First-principles data

1. Ti$_{4}$WMn$_{5}$ intermetallic in P4/mmm: PBEsol formation energy -0.3 eV per atom
2. tantalum sulfide (TaS$_{4}$) in C2/c: LDA calculated largest spacing between adjacent energy levels near the Fermi level 0.424 eV, calculated E$_{LUMO}$ − E$_{HOMO}$ 0.424 eV
3. AuIn2 in Fm-3m: r2SCAN+SOC (remark: doubtful) N(E) within ~0.4 eV of E$_{F}$ 0.293 states/eV per atom
4. Hf$_{3}$Zr$_{2}$S$_{9}$Te, Sb at the S position (site 3 of 9) in a sheet, 1 in every 18 substituted: r2SCAN work function Φ 5.7 eV
5. gold silver antimonide (Au$_{4}$Ag$_{7}$Sb) in C2/m, (110) facet, 11.2 Å thick layer: MS1 N(E) within ~0.2 eV of E$_{F}$ 0.271 states/eV per atom
6. PtCuGa$_{4}$ intermetallic in P4/mmm, (101) facet, 13.5 Å thick layer: HISS+SOC work function Φ 4.3 eV
7. tantalum ruthenium nitride (Ta$_{2}$RuN$_{3}$) in P-62m, (10-10) facet, 4.4 Å thick layer: HSE12 N(E) within ~0.2 eV of E$_{F}$ 0.420 states/eV per atom
8. (11-20)-oriented HgZn$_{3}$S$_{3}$Te surface in P3m1, 8.0 Å thick layer: PBEsol CBM depth below vacuum 4.1 eV
9. CdB2GeO6 in R-3, In substituting for B, 1 in 8: revTPSS (remark: doubtful: it includes the strain energy of another functional's geometry) substitution energy E$_{sub}$ 4.6 eV
10. ScAlNb2O8 in Cm, neutral O vacancy (site 3 of 8), 36-atom cell: revPBE0 calculated largest spacing between adjacent energy levels near the Fermi level 3.585 eV, calculated E$_{LUMO}$ − E$_{HOMO}$ 2.079 eV, net spin magnetization integrated over the cell 2 μB
11. Ag2HgGeS3Se in Cm, (010) surface, 15.9 Å film: LDA CBM depth below vacuum 5.5 eV
12. Hf$_{3}$Rh$_{2}$In$_{3}$ intermetallic in P31m, neutral vacancy on the In sublattice, 48-atom host supercell, chemical potentials taken from the elemental phases: PBEsol energy of formation 2.3 eV
13. TaSn$_{2}$S$_{4}$Se$_{2}$ in C2/m: r2SCAN+D3(BJ) mean interlayer spacing ⟨d⟩ 5.981 Å
14. beryllium cadmium oxide (BeCdO$_{2}$) in I-42d, N at the O position, with 12.5% nitrogen: HSE06 a 4.613 Å, unit-cell parameter c 7.918 Å, average of the 2 shortest interatomic distances from the doping site 1.722 Å, ΔV$_{atom}$/V$_{atom}$ 1.642 %
15. ordered MgTe$_{0.25}$Se$_{0.75}$ in Pm-3m: HSE06 strong-absorption onset (α = 10 μm⁻¹) 4.049 eV, reflectance (589 nm) 20.25 %, 589 nm refractive index 2.636, extinction coefficient k at 589 nm 0.004, 193 nm refractive index 2.242, extinction coefficient k at 193 nm 2.337
16. MnFe$_{2}$Ga intermetallic in Immm: PBEsol formation energy 0.0 eV per atom
17. Ti$_{6}$ZnBi intermetallic in Pm-3, neutral Zn-on-Bi antisite, periodic cell with 32 atoms: optPBE-vdW N(E) within ~0.4 eV of E$_{F}$ 1.418 states/eV per atom
18. tantalum molybdenum rhenium sulfide (TaMoReS$_{6}$) in Cm, two-dimensional crystal, 1 ML: HSE06+D3 CBM depth below vacuum 4.3 eV
19. Cd$_{2}$ZnSeTe$_{2}$ in Cm, Br at the Se position, 1 in every 6 substituted: PET-MAD-S 1.6 (machine-learned potential) substitution energy E$_{sub}$ 0.3 eV
20. IrPd$_{2}$Zn$_{5}$ intermetallic in I4/mmm, (100) facet, 5.8 Å thick layer: r2SCAN+D3(BJ) (remark: doubtful) N(E) within ~0.2 eV of E$_{F}$ 0.336 states/eV per atom
21. HfZr3S8 in R-3m: HSE06+D3 mean atomic volume 24 A^3/atom
22. (100)-oriented Y$_{2}$MnAsO$_{8}$ surface in I-4m2, 3.5 Å thick layer: optPBE-vdW IP 5.5 eV
23. strontium copper gallium nitride (SrCuGaN) in P4/nmm, (100) facet, 11.2 Å thick layer: rev-vdW-DF2 N(E) within ~0.2 eV of E$_{F}$ 0.255 states/eV per atom
24. PtPd$_{3}$Ni$_{4}$ intermetallic in C2/m: PBEsol (remark: doubtful: it relaxed to a cell whose proportions differ from the given one's by over 8%) N(E) within ~0.4 eV of E$_{F}$ 1.506 states/eV per atom, spin polarisation near the Fermi level -49.94 %, maximum local spin moment 0.762 μB